First-principles data

Within optB88-vdW, a W-on-Ta substitution in Zr3Ta2C5 in C2/m (on 1 of 6 sublattice sites) (remark: doubtful: it includes the strain energy of another functional's geometry) is found to have a substitution energy of 1.67 eV.

A Lu-on-Sc substitution in BaSc2O4 in I41/amd (on 1 of 8 sublattice sites) was studied in OFR2 (remark: doubtful: it includes the strain energy of another functional's geometry), where its substitution energy equals -0.05 eV.

Within optB88-vdW, a Co-on-Pt substitution in PtNiAl3 in P3m1 (on 1 of 6 sublattice sites) (remark: doubtful: it includes the strain energy of another functional's geometry) is found to have a substitution energy of 1.21 eV.

A Pb-on-Sn substitution in HfZrSn in P4/nmm (on 1 of 8 sublattice sites) was studied in r2SCAN, where its substitution energy equals 0.68 eV.

Au substituting for Ir in HfIrAl2 in Cmcm (1 in 8) was studied in MS1 (remark: doubtful: it includes the strain energy of another functional's geometry), where its substitution energy equals 0.36 eV.

A Bi-on-Sn substitution in Pd2CuSn in P4/mmm (on 1 of 8 sublattice sites) was studied in SevenNet-l3i5 (machine-learned potential), where its substitution energy equals 0.84 eV.

Hf at a substitutional site in fcc Zr (on 1 of 27 sublattice sites) was studied in PBEsol, where its substitution energy equals 0.07 eV.

A La-on-Ca substitution in CaCu2O3 in Pmmn (on 1 of 8 sublattice sites) was studied in r2SCAN (remark: doubtful), where its substitution energy equals -1.46 eV.